DFT results

| crystal | symmetry | system | method | remark | result |
|---|---|---|---|---|---|
| AlSb | F-43m | interstitial Cr | r2SCAN+rVV10 with HSE06 band edges | a lower state may be missing; the guest may have taken a host atom's site; spin-orbit coupling matters here, and is left out; less sure for a partly filled d or f shell | (+1/-1) CTL above the VBM 1.57 eV; (+1/-1) CTL below the CBM 0.19 eV |
| gas-phase reaction MnH(CO)5 → Mn(CO)5 + H | - | - | a collision-limit estimate on PBE0-D3(BJ) | not checked against measurements | upper-bound log10 k(p→∞) at 200 °C, with k in s⁻¹ -12.3; upper-bound log10 k(p→∞) at 300 °C, with k in s⁻¹ -7.2; upper-bound log10 k(p→∞) at 400 °C, with k in s⁻¹ -3.6 |
| native oxide of tungsten, modeled as amorphous WO3 with 4.1 OH per nm² | - | reaction [C2H3O2]* + MoO2Cl2 → Cl* + [C2H3O2]MoO2Cl at a full inhibitor layer of acetic acid (bound by AcOH + OH* → C2H3O2* + H2O; 3.4 per nm²), less one molecule per cell,, 1.46 nm² supercell, gas pressure 10 Pa | transition-state theory on ωB97M-V//r2SCAN+rVV10 | not checked against measurements; from a constrained structure, not a true saddle; one patch of a glass that a learned potential made; with estimated vibrations | base-10 logarithm of the per-site net rate in s⁻¹ at 250 °C, assuming no competing reactions -12.1; base-10 logarithm of the per-site net rate in s⁻¹ at 400 °C, assuming no competing reactions -9.5; base-10 logarithm of the per-site net rate in s⁻¹ at 550 °C, assuming no competing reactions -7.8 |
| amorphous InGaZnO4 | - | O vacancy (charge +1; the missing O was bonded to 1 Ga and 3 Zn; nearest metals Zn at 1.8 Å, Zn at 1.9 Å, Zn at 2.6 Å, Ga at 3.0 Å and In at 3.4 Å) | HSE06 | not checked against measurements; a learned potential made the glass | energy of charge state q minus the mean energy of states q−1 and q+1 (q is never stable when positive) 0.35 eV |
| (100) face of bare copper | - | ordered monolayer of the carboxylic acid C12H24O2 (R-COOH → RCOO* + ½ H2, R = undecyl), grafting density 4.51 molecules/nm², 2 per simulation cell | rev-vdW-DF2 | this kind of calculation missed its lab check | SAM thickness (uncoated surface's top atom to molecules' top atom, H atoms excluded) 14.2 angstrom |
| Mn on the Co site at the Σ11 (113)[1-10] symmetric tilt grain boundary of fluorite-structured CoSi2 | - | segregant areal density 1.07 nm^-2 | r2SCAN + Landauer transport | this method missed its lab check on pure metals' clean boundaries; the functionals differ widely on the added resistance; what a magnetic solute adds depends strongly on the functional; the functionals differ on the solute's moment; may not be converged | excess specific resistance relative to the clean boundary -0.14 fΩ m²; ASR (area-specific resistance) 1.84 fΩ m²; mean probability of electron backscattering at the interface 59.6 %; Landauer conductance per unit area 0.3237 ×10¹⁵ S/m² |
| gas-phase ion-pair formation e⁻ + GeH3(iBu) → GeH3⁻ + iBu⁺ (rearranged) + e⁻ | - | - | PBE0-D3(BJ)//ωB97X-D3(BJ) | not checked against measurements | thermochemical threshold at 0 K 7.96 eV |
| vacuum-separated HfO2 (001) slab containing 6 cation planes and constructed from the non-centrosymmetric orthorhombic structure (space group Pca2_1) | - | polar axis ∥ c, 1×2 cell (52 Å²), OH⁻ adsorption on the (+) face and H⁺ adsorption on the (−) face, 2 each per cell | r2SCAN+rVV10 | not checked against measurements | mean distance from OH to its 2 neighboring cations at the surface with positive polarization charge 2.19 angstrom; average Bader charge qB of OH bridging 2 cations on the positively polarised face -0.68 e |
| 4H-SiC | P63mc | interstitial O, 4H polytype, neutral | r2SCAN | rough, as an atom is too loosely held to be harmonic; its structure depends on the supercell's size | k_stretch(O–C) for the nearest C 27.4 eV/Å²; k_stretch(O–Si) for the nearest Si 32.2 eV/Å²; bond-stretching force constant between oxygen and its 2nd closest silicon atom 1.3 eV/Å²; O–Si stretching force constant for the 3rd nearest Si atom -2.0 eV/Å²; spring constant along the line from oxygen to the 4th closest silicon atom 1.7 eV/Å²; bond-stretching force constant between oxygen and its 2nd closest carbon atom 7.4 eV/Å² |
| amorphous Ga-Zn oxide (Ga:Zn = 1:1) | - | O atom (bonded to 2 Ga and 1 Zn at 1.83 to 2.05 Å) (the higher in coupling of 2 such), defect-free, quenched sample 1 | r2SCAN with semicore states | such values missed their lab check; a learned potential made the glass | ¹⁷O C_Q 6.10 MHz |
| α-cristobalite SiO2(101) with 4.9 single silanols per nm² | - | surface O atom (bonded to H and Si, and to Hf of the adsorbate; level with the adsorbate-free surface's top heavy atom) beside the adsorbed product of the step Hf-O-H* + ZnEt2 → Hf-O-ZnEt* + C2H6 (earlier: HfCl4 binds at O-H and loses Cl as HCl, then H2O replaces the grafted group's Cl with OH, releasing HCl (three times)), coverage 0.61 per nm² | r2SCAN ΔSCF on r2SCAN+rVV10 geometries | its lab check passed, but had no case like this; the product may have lower forms | BE(O 1s) relative to E_vac of the surface prior to adsorption (single-line experimental calibration) 539.57 eV; O 1s CLS relative to the substrate component 1.60 eV; O 1s BE shift from the substrate line (initial-state part only) 1.37 eV; final-state term of ΔEB(O 1s) relative to the substrate peak 0.23 eV |
| *AlCl2F → *AlClF + *Cl on the Al/Ni-terminated NiAl(110) facet | - | - | RPBE//rev-vdW-DF2 | this method puts whole depositions too far uphill | energy change of the surface reaction, each species adsorbed on its own 0.37 eV |
| amorphous oxide with a metal composition of In:Ga:Zn = 1:1:4 | - | 17 O atoms (those within 4 Å of the defect) at an O vacancy holding one H (charge -1; as H on metal; the missing O was bonded to 4 Zn; nearest metals Zn at 1.1 Å, Zn at 1.6 Å, Zn at 2.2 Å, Zn at 3.2 Å and Zn at 3.3 Å) | r2SCAN | not checked against measurements; a learned potential made the glass; metals trap two of the electrons, and in HSE06 such forms are almost never as stable as charge +1; includes a lasting rearrangement of the glass; without the cell's charged background, about 0.2 eV higher per unit of positive charge | initial-state ⟨EB(defect) − EB(no defect)⟩ for the O 1s level of the same atoms -0.03 eV |
| a-Si3N4 surface bearing 4.3 NH2 groups and 4.3 NH groups per nm² | - | reaction N-H* + SiMe3Cl → N-SiMe3* + HCl (SiMe3Cl = chlorotrimethylsilane), supercell area of 1.16 nm² | r2SCAN+rVV10 | not checked against measurements; its edge-sharing tetrahedra may be unusually reactive; one patch of a glass that a learned potential made; the adsorbed by-product has given its proton to another atom; the slab has a lower form | reaction energy from the separated reactants to the adsorbed products -0.65 eV; energy of desorption of the volatile product 0.80 eV |
| monoclinic (P21/c) ZrO2 with La on 12.5% of the cation sites and compensating vacancies on 3.12% of the O sites, with the dopants clustered on neighbouring sites | - | no external stress, supercell composition Zr28La4O62 | r2SCAN+rVV10 | not checked against measurements; a more distorted form of the stress-free monoclinic phase is lower | ⟨ε∞⟩ 4.78 |
| Si0.5Ge0.5(001) 2×1 surface with spectator H adatoms away from the reaction site | - | reaction SiH2Cl2(g) → SiH2Cl* + Cl* (dissociative adsorption) at the two atoms of one dimer (bare Si and bare Si), surface supercell of 2.46 nm² | r2SCAN+rVV10 | one random arrangement of the alloy | formed Si-Si bond length in the final state (FS) 2.33 angstrom; new Cl-Si bond length in the product 2.08 angstrom |
| gaseous IrMe(CO)4 | - | name: tetracarbonyl(methyl)iridium | ωB97M-V//ωB97X-D3(BJ) | - | ΔE_relax (cation, neutral geometry → cation geometry) -1.14 eV |
| shorted metal-ferroelectric-metal structure of Pca2_1 ZrO2(001) with Zr-terminated ZrN(111) as top and bottom electrodes | - | 8 cation monolayers, rocksalt ZrN epitaxially strained to the ferroelectric, atomically sharp interfaces, monodomain, P referenced to the Fm-3m fluorite phase | r2SCAN+rVV10 | not checked against measurements; the electrode is strained by up to 6.2%; a band edge is near the Fermi level in r2SCAN+rVV10, so carriers may spill into the film | E⊥ in the film (normal to the film plane, negative if opposing P) -2.2 MV/cm |
| surface reaction Rh(CH2CHCH2)(ads) + O(ads) → Rh(ads) + CH2CH(CH2)O(ads) on Rh(211) | - | - | RPBE//rev-vdW-DF2 | this method puts whole depositions too far uphill | energy change of the surface reaction, each species adsorbed on its own 1.40 eV |
| hydroxylated α-Al2O3(0001) slab bearing 15.3 bridging OH per square nanometer of surface | - | band of the antisymmetric C-H stretch of CH3 bonded to Si (6 modes per cell) at the reacting site after the step O-H* + SiMe3(NMe2) → O-SiMe3* + HNMe2, simulation cell of 1.4 nm² | PBEsol | not checked against measurements; the product may have lower forms; rough, from few k-points | integrated IR absorption intensity per cell, summed over both in-plane polarisations 75 km/mol |
| CH3CO* → CH3C* + O* on Mo(110) | - | - | rev-vdW-DF2 | - | carbon-oxygen distance in the activated complex (bond being broken) 1.76 angstrom; abs(ν_imag) at the TS, rigid slab 423 cm-1; Bader charge on the adsorbate in the transition state (net) -1.32 e; ΔE_ZPE‡ for the forward reaction -0.04 eV |
| amorphous In-Zn-O with In:Zn = 1:1 | - | O atom (bonded to 3 In and 1 Zn; 2.63 Å from the defect) at an O vacancy (charge 0; the missing O was bonded to 4 In; nearest metals In at 1.9 Å, In at 2.1 Å, In at 2.2 Å, In at 2.4 Å and Zn at 3.5 Å) | r2SCAN | not checked against measurements; a learned potential made the glass; it may ionize in a larger cell; with the core hole its sign may differ | initial-state O 1s binding energy relative to the average for oxygen in the defect-free film 0.29 eV; initial-state ΔBE(O 1s) vs. the same atom without the defect 0.05 eV |
| gaseous SiHFBr2 | - | name: dibromofluorosilane | ωB97X-D3(BJ) | - | ZPE correction 0.397 eV; ω_min (harmonic) 120 cm-1; highest harmonic frequency 2339 cm-1 |
| reaction Cu(acac)2* → Cu(CH3C(O)CHC(CH2)O)(acac)* + H* on Al-terminated θ-CuAl2(001) precovered with 2.7 CH3CH(CH2)CH3 per nm² | - | 1.83 nm² cell, acac: acetylacetonate | rev-vdW-DF2 | the surface itself rearranges; the search may have missed a lower arrangement of the layer | carbon-hydrogen distance in the activated complex (bond being broken) 1.68 angstrom; abs(ν_imag) at the TS, rigid slab 1005 cm-1; Bader charge on the adsorbate in the transition state (net) -4.26 e; ΔE_ZPE‡ for the forward reaction -0.17 eV |